DFT results

DFT (r2SCAN) predicts that Co₂ZnAl intermetallic [Fm3̄m, No. 225] has a density of 7.60 g/cm³, a cohesive energy of 3.83 eV/atom and a states at Fermi level of 0.31 per eV per atom.
DFT (r2SCAN) predicts that AlNb2O6 [P42/mnm] has a density of 5.31 g/cm³, an energy above competing phases of 29 meV/atom and a cohesive energy of 6.68 eV/atom.
r²SCAN+rVV10 predicts that LuMg₂H₇ (lutetium magnesium hydride) [C222₁, No. 20] (ISPIN = 1) has a density of 4.09 g/cm³ and a cohesive energy of 2.75 eV/atom.
r²SCAN+rVV10 gives Nb₂N₃ (niobium nitride) [P4̄m2, No. 115] a density of 7.40 g/cm³, a cohesive energy of 6.78 eV/atom and a states at Fermi level of 0.23 per eV per atom.
r²SCAN+rVV10 gives NbSn₂Bi intermetallic [C2, No. 5] a density of 8.41 g/cm³, an energy above competing phases of 37 meV/atom, a cohesive energy of 4.14 eV/atom and a states at Fermi level of 0.43 per eV per atom.
DFT (r2SCAN) gives GdCo₃B₂ (gadolinium cobalt boride) [P6/mmm, No. 191] a density of 9.09 g/cm³, an energy above competing phases of 36 meV/atom, a cohesive energy of 5.46 eV/atom and a states at Fermi level of 0.34 per eV per atom.
r²SCAN+U predicts that pyrochlore Lu₂O₇V₂ has a density of 7.71 g/cm³ and an energy above competing phases of 35 meV/atom.
r²SCAN+rVV10 predicts that CdAl₂SnAs₄ (cadmium aluminum tin arsenide) [I4̄, No. 82] has a density of 4.84 g/cm³, an energy above competing phases of 13 meV/atom and a cohesive energy of 3.45 eV/atom.
r²SCAN+rVV10 gives GeMoO₅ [C2/m, No. 12] a density of 5.18 g/cm³, an energy above competing phases of 117 meV/atom and a cohesive energy of 5.37 eV/atom.
DFT (r2SCAN) gives TaMoO₄ (tantalum molybdenum oxide) [P2/c, No. 13] a density of 8.08 g/cm³, an energy above competing phases of 38 meV/atom and a cohesive energy of 6.71 eV/atom.
DFT (r2SCAN) gives Mg₅N₁₂Ti₄V₂Zn [C2/m, No. 12] a density of 4.61 g/cm³, an energy above competing phases of 51 meV/atom and a cohesive energy of 5.31 eV/atom.
r²SCAN+rVV10 gives TiV₂S₇ (titanium vanadium sulfide) [P2₁/m, No. 11] a density of 3.32 g/cm³, an energy above competing phases of 40 meV/atom, a cohesive energy of 4.69 eV/atom and a states at Fermi level of 0.18 per eV per atom.
DFT (r2SCAN) predicts that CrSi2-type niobium digermanide has a density of 8.15 g/cm³, an energy above competing phases of -35 meV/atom, a cohesive energy of 5.05 eV/atom and a states at Fermi level of 0.47 per eV per atom. Measurements on it find a density of 8.295 g/cm³ (CrSi2 type, X-ray density).
r²SCAN+U gives TiV₂O₆ (titanium vanadium oxide) [P2/c, No. 13] a density of 3.90 g/cm³ and an energy above competing phases of 9 meV/atom.
r²SCAN+rVV10 gives BiFSb [P1, No. 1] a density of 7.93 g/cm³, an energy above competing phases of 40 meV/atom, a cohesive energy of 3.23 eV/atom and a states at Fermi level of 0.09 per eV per atom.
DFT (r2SCAN) predicts that caesium metaphosphate [P2₁/c, No. 14] has a density of 3.77 g/cm³, an energy above competing phases of 18 meV/atom and a cohesive energy of 4.95 eV/atom.
DFT (r2SCAN) gives Mg2Zn2SiN4 [Cmcm] a density of 4.46 g/cm³, an energy above competing phases of 95 meV/atom and a cohesive energy of 4.07 eV/atom.
r²SCAN+U gives Mn₂O₅S [I4₁/amd, No. 141] a density of 3.73 g/cm³ and an energy above competing phases of 57 meV/atom.
vdW-DF3-opt2 predicts that germanium ditelluride [Pa3̄, No. 205] has a density of 5.90 g/cm³, an energy above competing phases of 77 meV/atom and a states at Fermi level of 0.17 per eV per atom.
DFT (r2SCAN) predicts that W2Ge [P4/nmm] has a density of 15.78 g/cm³, an energy above competing phases of 74 meV/atom, a cohesive energy of 6.53 eV/atom and a states at Fermi level of 0.20 per eV per atom.
r²SCAN+rVV10 gives GeSi₂Te₅ [P2₁/c, No. 14] a density of 4.80 g/cm³, an energy above competing phases of 21 meV/atom and a cohesive energy of 3.33 eV/atom.
DFT (r2SCAN) gives AlB2-type scandium diboride a density of 3.67 g/cm³, an energy above competing phases of -463 meV/atom, a cohesive energy of 6.37 eV/atom and a states at Fermi level of 0.28 per eV per atom. When it is measured, the density is 3.642 g/cm³ (AlB2 type).
DFT (r2SCAN) gives LiMoRh₄Sb₄V₂ [P4̄2m, No. 111] a density of 8.20 g/cm³, an energy above competing phases of 41 meV/atom, a cohesive energy of 4.49 eV/atom and a states at Fermi level of 0.27 per eV per atom.
DFT (r2SCAN) gives MgGa2O2 [Cm] a density of 5.22 g/cm³, an energy above competing phases of 68 meV/atom, a cohesive energy of 4.46 eV/atom and a states at Fermi level of 0.09 per eV per atom.
DFT (r2SCAN) gives ScMoO₂ (scandium molybdenum oxide) [P1̄, No. 2] a density of 5.81 g/cm³, an energy above competing phases of 126 meV/atom and a states at Fermi level of 0.10 per eV per atom.
DFT (r2SCAN) predicts that Co₂NiZnGa₂ intermetallic [P3̄m1, No. 164] has a density of 8.97 g/cm³, an energy above competing phases of 18 meV/atom, a cohesive energy of 3.75 eV/atom and a states at Fermi level of 0.29 per eV per atom.
r²SCAN+rVV10 gives RuO(NO3)2 [P-421m] a density of 3.26 g/cm³, an energy above competing phases of 0 meV/atom and a cohesive energy of 4.14 eV/atom.
DFT (r2SCAN) predicts that ZnNbF₆ (zinc niobium fluoride) [I4/m, No. 87] has a density of 4.10 g/cm³, an energy above competing phases of 34 meV/atom and a cohesive energy of 4.63 eV/atom.
r²SCAN+rVV10 predicts that YBiS3 [C2/m] (no spin) has a density of 5.04 g/cm³ and a cohesive energy of 4.44 eV/atom.
DFT (r2SCAN) gives SrGePN3 [Pnma] a density of 4.27 g/cm³, an energy above competing phases of 90 meV/atom, a cohesive energy of 4.69 eV/atom and a states at Fermi level of 0.02 per eV per atom.
hybrid DFT (HSE06) gives Ba₃Ta₄ReO₁₅ (barium tantalum rhenium oxide) [P4/mbm, No. 127] a density of 8.23 g/cm³ and an energy above competing phases of 38 meV/atom.
r²SCAN+U gives MnScThO₅ (manganese scandium thorium oxide) [Pbam, No. 55] a density of 6.81 g/cm³ and an energy above competing phases of 143 meV/atom.